DFT results

a-InGaZnO4, O atom (bonded to 2 In, 1 Ga and 1 Zn at 1.87 to 2.38 Å), pristine, quenched model 3 by LAK on r2SCAN geometries (remark: such values missed their lab check; a learned potential made the glass; the sign means little, as η is near 1) -> ¹⁷O NMR quadrupolar coupling parameter C_Q -3.58 MHz